First-principles data

Task: estimate the r²SCAN result for Cu6PtO8 (Immm).
Answer: shear modulus μ 32 GPa and Young's modulus 88 GPa

Task: estimate the r2SCAN+rVV10 result for Mg8SbP3N12 (Cm, No. 8).
Answer: shear modulus μ 80 GPa and Young's modulus 204 GPa

Q: What does r2SCAN+rVV10 give for InGaN2 (I-42d, No. 122)?
A: The shear modulus μ is 78 GPa and the Young's modulus is 203 GPa.

Q: What does r²SCAN give for NaTaN2 (R-3m, No. 166)?
A: The shear modulus μ is 107 GPa and the Young's modulus is 258 GPa.

Task: estimate the r²SCAN result for majindeite (Mg2Mo3O8).
Answer: shear modulus μ 84 GPa and Young's modulus 217 GPa

Task: estimate the r²SCAN result for MoRe3Al2 (P4mm, No. 99).
Answer: shear modulus μ 137 GPa and Young's modulus 349 GPa

Task: estimate the r²SCAN result for WOsSi (F-43m, No. 216).
Answer: shear modulus μ 96 GPa and Young's modulus 257 GPa

Q: What does r²SCAN give for CsSc4Se6 (Pmm2)?
A: The shear modulus μ is 18 GPa and the Young's modulus is 46 GPa.

Task: estimate the r²SCAN result for Lu2ZnSe4 (Fd-3m).
Answer: shear modulus μ 28 GPa and Young's modulus 74 GPa

Q: What does r²SCAN give for Ba2Al2GeO3 (R32, No. 155)?
A: The shear modulus μ is 41 GPa and the Young's modulus is 101 GPa.

Q: What does r2SCAN+U give for Mn3Si2O(PO4)6 (R-3c, No. 167)?
A: The shear modulus μ is 56 GPa and the Young's modulus is 131 GPa.

Task: estimate the r²SCAN result for CsSc4Fe2Te2 (P4/mmm, No. 123).
Answer: shear modulus μ 20 GPa and Young's modulus 50 GPa